Simulation summary

| Formula | Symmetry | System | Functional | Remark | Net spin moment of the cell [μB] | Largest spin moment on one atom [μB] |
|---|---|---|---|---|---|---|
| BaSr2Mn2Si4O14 | C2 | neutral Si vacancy (VSi) (site 1 of 2), supercell of 46 atoms | N12 | - | 12 | 3.079 |
| famatinite (Cu3SbS4) | - | Mn substitutional on Cu (MnCu) (site 1 of 2), 1 of 12 replaced | HSE06 | - | 4.36 | 4.386 |
| MgCdS2 | P-4m2 | Au substitutional on Mg (AuMg), 1 of 8 replaced | OFR2 | - | 1 | 0.284 |
| AgFeZr2F11 | C2/m | Lu substitutional on Zr (LuZr), 1 of 4 replaced | mBEEF | - | 9 | 4.089 |
| SiO2 | P1 | neutral Fe interstitial (Fe_i), supercell of 48 atoms | r²SCAN+rVV10 | - | 4 | 3.330 |
| Ba5Au2O8 | I4/mmm | Co substitutional on Au (CoAu), 1 of 4 replaced | GGA-PBEsol | - | 2 | 1.522 |
| MnCl4 | C2/c | neutral Mn vacancy, 30-atom cell | r²SCAN+rVV10 | - | 15 | 2.865 |
| Cd5Zn2S4Se3 | R3m | neutral Cd vacancy (VCd) (site 5 of 5), supercell of 42 atoms | r²SCAN+D4 | doubtful: the moment doesn't fit the electron count, so bands are partly filled on this k-mesh | 0.584 | 0.088 |